{"formula": "TaPtSi", "sg": "P-62m, #189", "xc": "DFT (r2SCAN)", "atomic volume [Å^3/atom]": 15.1}
{"formula": "Ta3GeC", "sg": "Cmcm, #63", "xc": "DFT-PBE", "formation enthalpy [eV/atom]": -0.51}
{"formula": "K2Na2Gd4Nb2O13", "sg": "C2/c, #15", "xc": "DFT (r2SCAN)", "formation enthalpy [eV/atom]": -3.09}
{"formula": "YMg2Rh3", "sg": "P-3m1, #164", "xc": "DFT (r2SCAN)", "theoretical density [g/cm3]": 7.49, "decomposition energy ΔE_d (compound minus competing phases) [meV atom⁻¹]": -10, "energy of cohesion [eV/atom]": 4.61, "N(E_F) [per eV per atom]": 0.44}
{"formula": "tetragonal CsPb2Br5", "sg": "I4/mcm, #140", "case": "gap: HSE06, wavelength: 589, thickness: 500", "xc": "an independent-particle absorption spectrum (r²SCAN+rVV10, shifted to HSE06's gap)", "remark": "on HSE06's gap", "absorption coefficient at 589 nm [per μm]": 0.00, "photovoltaic efficiency limit for an absorber thickness of 500 nm [%]": 0.0, "refractive index at 589 nm": 2.25, "refractive-index anisotropy at 589 nm": 0.100, "Abbe value": 16.5}
{"formula": "WF3", "sg": "R-3c", "xc": "DFT (r2SCAN)", "theoretical density [g/cm3]": 7.11, "energy of cohesion [eV/atom]": 4.85}
{"formula": "Na7Re2N7", "sg": "R3", "case": "no spin", "xc": "DFT (r2SCAN)", "formation enthalpy [eV/atom]": -0.34}
{"formula": "delafossite AgInO2", "sg": "R-3m, #166", "xc": "DFT (r2SCAN)", "theoretical density [g/cm3]": 7.17, "energy of cohesion [eV/atom]": 3.98}
{"formula": "Ti4CN3", "sg": "Pm-3m, #221", "xc": "DFT (r2SCAN)", "net spin moment [μ_B/atom]": 0.00}
{"formula": "Na3LaZnS4", "sg": "R3m, #160", "xc": "r²SCAN+rVV10", "net spin moment [μ_B/atom]": 0.00}
{"formula": "La3Sn5", "sg": "Cmcm, #63", "xc": "DFT (r2SCAN)", "formation enthalpy [eV/atom]": -0.79}
{"formula": "MgZrN2", "sg": "I-42d, #122", "xc": "DFT (r2SCAN)", "theoretical density [g/cm3]": 4.17, "energy of cohesion [eV/atom]": 5.67}
{"formula": "LiBe2H5", "sg": "P2_1, #4", "xc": "DFT-PBE", "formation enthalpy [eV/atom]": -0.13}
{"formula": "NiBe4B", "sg": "R3m, #160", "xc": "DFT (r2SCAN)", "theoretical density [g/cm3]": 3.89, "energy of cohesion [eV/atom]": 4.53, "N(E_F) [per eV per atom]": 0.18}
{"formula": "La2AuZn2Si", "sg": "P-6m2, #187", "xc": "DFT (r2SCAN)", "incompressibility [GPa]": 77}
{"formula": "BiInS3", "sg": "Pnma", "xc": "r²SCAN+rVV10", "atomic volume [Å^3/atom]": 23.9}
{"formula": "Fr2HgGeTe4", "sg": "I-42m, #121", "xc": "r²SCAN+rVV10", "theoretical density [g/cm3]": 6.48}
{"formula": "SrRu6BAs3", "sg": "P-6m2, #187", "xc": "DFT-PBE", "net spin moment [μ_B/atom]": 0.00}
{"formula": "CsMoSe2", "sg": "Immm", "xc": "DFT (r2SCAN)", "largest local moment [μ_B]": 0.57, "saturation magnetization [T]": 0.00, "spin polarization ratio at the Fermi energy (absolute value) [%]": 0.0, "energy gain of the FM state over the most stable alternative spin configuration [meV per magnetic atom]": -10}
{"formula": "Cu2Mg4TiO8", "sg": "I4/mmm", "xc": "r²SCAN+rVV10", "atomic volume [Å^3/atom]": 9.8}
{"formula": "Rb3Bi2Br9", "sg": "P1, #1", "xc": "r²SCAN+rVV10", "atomic volume [Å^3/atom]": 38.8}
{"formula": "CsHfO2F", "sg": "P4/mmm, #123", "xc": "r²SCAN+rVV10", "formation enthalpy [eV/atom]": -3.27}
{"formula": "LiCrMoO4", "sg": "C2/c", "xc": "r²SCAN+U", "largest local moment [μ_B]": 2.43, "saturation magnetization [T]": 0.00, "energy gain of the FM state over the most stable alternative spin configuration [meV per magnetic atom]": -37}
{"formula": "Li4Ba3Ge2N6", "sg": "C2/m, #12", "xc": "r²SCANh", "calculated lowest direct bandgap [eV]": 3.07, "theoretical density [g/cm3]": 5.27}